Computed values

[r²SCAN+rVV10] pristine Mo(110), reaction Mo(MeCp)(CO)2(NO) → O* + C8H7MoNO2* (Mo(MeCp)(CO)2(NO) = dicarbonyl(methylcyclopentadienyl)(nitrosyl)molybdenum) at a full inhibitor layer of acetic acid (bound by AcOH → C2H3O* + O* + ½ H2; 3.9 per nm²), less one molecule per cell,, 1.54 nm² cell (remark: not checked against measurements): reaction energy (from the separated reactants to the adsorbed products) = -6.22 eV
[LDA] brookite-phase TiO2 with 2 aluminum substituted for titanium and 1 oxygen vacancy for every 16 formula units, one quasi-random cell, stress-free (remark: the same calculation in r2SCAN+rVV10 missed its lab check; these methods wrongly put other TiO2 phases below rutile; the brookite cell's phonons weren't tested): energy relative to the rutile phase = -17.7 meV per formula unit
[rev-vdW-DF2] bare Co(0001), ordered monolayer of the phosphonic acid C11H25O4P (R-PO(OH)2 → RPO3H* + ½ H2, R = 11-hydroxyundecyl) (remark: this kind of calculation missed its lab check): packing density with the lowest energy per molecule (out of 3.17, 3.81 and 4.76) = 4.76 molecules/nm²
[HSE06 on r²SCAN geometries] amorphous InGaZnO4, O atom (bonded to 3 Ga and 1 Zn; to 2 Ga and 1 Zn without the defect; 2.57 Å from the defect) at an O vacancy holding one H (charge +1; as H on metal; the missing O was bonded to 1 Ga and 2 Zn; nearest metals Zn at 1.9 Å, Zn at 2.1 Å, Ga at 2.1 Å, Zn at 2.8 Å and In at 3.3 Å) (remark: such values missed their lab check; a learned potential made the glass; includes a lasting rearrangement of the glass): quadrupole coupling C_Q of ¹⁷O = 2.68 MHz